Calculated properties

- ordered In0.2Ga0.8N (I-4), P substituting for N (next to 4 Ga), 1 in every 15 substituted: SevenNet-l3i5+D3(BJ) (machine-learned potential) substitution energy E_sub 1.9 eV
- SbScSeTe2 (R3m), Cl substituting for Te (next to 3 Sc), 7.14% Cl doping: PBE+D3(BJ) N(E) within ~0.4 eV of EF 0.175 states/eV per atom
- hcp Cs, (0001) face, 13.2 Å thin film: LDA γ_surf 0.1 J/m²
- InSbSeTe2 (Cm), neutral Sb vacancy (site 1 of 2), supercell size: 30 atoms, reference: pure elements: MACE-MPA-0+D3(BJ) (machine-learned potential) E_form 1.4 eV